DFT results

crystal	system	method	remark	segregation energy from a substitutional site in bulk Cu (negative if bound) [eV]
Ta segregated at the Σ3 (112)[1-10] symmetric tilt grain boundary in fcc Cu	substituting for Cu on the boundary plane, one solute atom per 0.63 nm²	r2SCAN	this method missed its lab check	-0.03